Task: estimate the r2SCAN result for a free-standing 0.59 nm thick (101) film of MoSi2 [I4/mmm] (6 atomic layers, both faces Si-terminated and cut 0.99 Å above the next Mo layer, with 7.4 N atoms/nm² adsorbed in an ordered layer on the top face) (remark: partly reconstructed from the ideal cut; magnetic here, unlike the bulk, perhaps spuriously; functionals differ widely on its moments).
Answer: maximum atomic magnetic moment 0.24 μB, algebraically smallest magnetic moment on any atom (largest moment defined as positive) -0.01 μB and sum of local magnetic moments per 7-atom cell 0.25 μB

Task: estimate the RPBE on rescaled PBEsol geometries result for a freestanding 0.2-nm-thick (111)-oriented thin film of Ni (nickel) [Fm-3m] (1 monolayer).
Answer: maximum atomic magnetic moment 0.86 μB and sum of local magnetic moments per 1-atom cell 0.86 μB

Q: What does PBEsol on rescaled r²SCAN geometries give for a freestanding nanowire (growth direction [2-1-10], diameter 0.58 nm) of Pt<sub>2</sub>Al<sub>3</sub> [P-3m1] (7 atoms per unit cell, composition Al<sub>4</sub>Pt<sub>3</sub>) (remark: functionals differ widely on its moments)?
A: The maximum atomic magnetic moment is 0.00 μB.

Q: What does r2SCAN give for a freestanding nanowire (growth direction [001], diameter 0.59 nm) of W<sub>2</sub>N (ditungsten nitride) [I4<sub>1</sub>/amd] (18 atoms per unit cell, composition W<sub>12</sub>N<sub>6</sub>) (remark: magnetic here, unlike the bulk, perhaps spuriously; functionals differ widely on its moments; another spin state competes)?
A: The maximum atomic magnetic moment is 0.14 μB, the algebraically smallest magnetic moment on any atom (largest moment defined as positive) is -0.14 μB and the sum of local magnetic moments per 18-atom cell is 0.00 μB.

Q: What does r2SCAN give for a free-standing 0.65 nm diameter [111] nanowire of TaN [Fm-3m] (24 atoms per repeat, as Ta12N12) (remark: partly reconstructed from the ideal cut; magnetic here, unlike the bulk, perhaps spuriously; functionals differ widely on its moments; another spin state competes)?
A: The maximum atomic magnetic moment is 0.19 μB, the algebraically smallest magnetic moment on any atom (largest moment defined as positive) is -0.17 μB and the sum of local magnetic moments per 24-atom cell is 0.02 μB.

Task: estimate the r2SCAN result for cleavage through a sheet of Sn on Ru sites in the (0001) plane of Ru [P63/mmc] (3.95 Sn per nm² or 1 per 4 primitive cells of the plane, neutral cell, cut between atomic planes 2.13 Å apart) (remark: r2SCAN probably overstates the clean faces' magnetism).
Answer: maximum local magnetic moment at a rigid opening of 0.65 Å 0.38 μB, maximum local magnetic moment at a rigid opening of 0.9 Å 0.52 μB, maximum local magnetic moment at a rigid opening of 1.4 Å 0.65 μB, maximum local magnetic moment at a rigid opening of 2.2 Å 0.67 μB and max. atomic magnetic moment (rigid cleavage, fully separated) 0.64 μB

Task: estimate the r2SCAN result for a free-standing 0.29 nm thick (110) film of Ta2Si [I4/mcm] (3 atomic layers, both faces Ta-terminated and cut 0.75 Å above the next Si layer) (remark: the relaxation wasn't fully converged; magnetic here, unlike the bulk, perhaps spuriously; functionals differ widely on its moments).
Answer: maximum atomic magnetic moment 0.20 μB, algebraically smallest magnetic moment on any atom (largest moment defined as positive) 0.00 μB and sum of local magnetic moments per 4-atom cell 0.39 μB

Q: What does PBEsol give for brittle cleavage on a (100) plane containing an interstitial hydrogen layer in Fe (iron) [Im-3m] (H areal density 3.22 nm⁻², i.e. 1 per 4 in-plane primitive cells, uncharged cell, interlayer spacing 1.39 Å at the cut)?
A: The maximum local magnetic moment at a rigid opening of 0.25 Å is 2.41 μB, the maximum local magnetic moment at a rigid opening of 0.45 Å is 2.51 μB, the maximum local magnetic moment at a rigid opening of 0.6 Å is 2.56 μB, the maximum local magnetic moment at a rigid opening of 0.65 Å is 2.58 μB, the maximum local magnetic moment at a rigid opening of 0.9 Å is 2.64 μB and the maximum local magnetic moment at a rigid opening of 1.4 Å is 2.82 μB.

Task: estimate the RPBE on rescaled r²SCAN geometries result for a free-standing 1.49 nm diameter [100] nanowire of Al3Hf [I4/mmm] (D022 structure, 40 atoms per repeat, as Al30Hf10) (remark: partly reconstructed from the ideal cut; functionals differ widely on its moments).
Answer: maximum atomic magnetic moment 0.17 μB, algebraically smallest magnetic moment on any atom (largest moment defined as positive) -0.01 μB and sum of local magnetic moments per 40-atom cell 0.33 μB

Q: What does r²SCAN on rescaled PBEsol geometries give for a free-standing 1.84 nm thick (11-20) film of Co [P63/mmc] (15 atomic layers) (remark: a lower magnetic state may have been missed)?
A: The maximum atomic magnetic moment is 2.03 μB, the algebraically smallest magnetic moment on any atom (largest moment defined as positive) is 1.79 μB and the sum of local magnetic moments per 30-atom cell is 54.96 μB.

Q: What does PBEsol on rescaled r²SCAN geometries give for a freestanding nanowire (growth direction [110], diameter 0.46 nm) of Nb<sub>3</sub>Al (triniobium aluminide) [Pm-3n] (7 atoms per unit cell, composition Al<sub>2</sub>Nb<sub>5</sub>)?
A: The maximum atomic magnetic moment is 1.15 μB, the algebraically smallest magnetic moment on any atom (largest moment defined as positive) is -0.06 μB and the sum of local magnetic moments per 7-atom cell is 1.51 μB.

Task: estimate the RPBE on rescaled r²SCAN geometries result for a freestanding nanowire (growth direction [2-1-10], diameter 0.87 nm) of Ti (titanium) [P6<sub>3</sub>/mmc] (10 atoms in one repeat length) (remark: functionals differ widely on its moments).
Answer: maximum atomic magnetic moment 0.72 μB, algebraically smallest magnetic moment on any atom (largest moment defined as positive) -0.72 μB and sum of local magnetic moments per 10-atom cell 0.01 μB

Task: estimate the r2SCAN result for (0001) cleavage of SiC (silicon carbide) [P6<sub>3</sub>mc] (wurtzite phase, 1.90 Å gap between atomic planes at the cut, one surface ending in Si, the other in C).
Answer: maximum local magnetic moment at a rigid opening of 1.4 Å 0.29 μB, maximum local magnetic moment at a rigid opening of 1.9 Å 0.39 μB, maximum local magnetic moment at a rigid opening of 2.6 Å 0.43 μB and maximum local magnetic moment at a rigid opening of 3.6 Å 0.44 μB

Q: What does r2SCAN give for (001) cleavage of BaTiO<sub>3</sub> (barium titanate) [P4mm] (tetragonal perovskite, separation between atomic layers 1.97 Å apart, one side ending in O, the other in Ba) (remark: in r2SCAN the structure is unstable, or nearly so, even before it's strained)?
A: The maximum local magnetic moment at a rigid opening of 3.6 Å is 0.08 μB.

Task: estimate the RPBE on rescaled r²SCAN geometries result for a freestanding nanowire (growth direction [100], diameter 0.47 nm) of Ru<sub>2</sub>Al<sub>3</sub> [I4/mmm] (4 atoms per unit cell, composition Al<sub>2</sub>Ru<sub>2</sub>) (remark: functionals differ widely on its moments).
Answer: maximum atomic magnetic moment 0.40 μB, algebraically smallest magnetic moment on any atom (largest moment defined as positive) -0.01 μB and sum of local magnetic moments per 4-atom cell 0.78 μB

Q: What does PBEsol on rescaled r²SCAN geometries give for a freestanding nanowire (growth direction [110], diameter 0.99 nm) of Os<sub>2</sub>Al<sub>3</sub> [I4/mmm] (25 atoms per unit cell, composition Al<sub>15</sub>Os<sub>10</sub>) (remark: partly reconstructed from the ideal cut; functionals differ widely on its moments)?
A: The maximum atomic magnetic moment is 0.00 μB.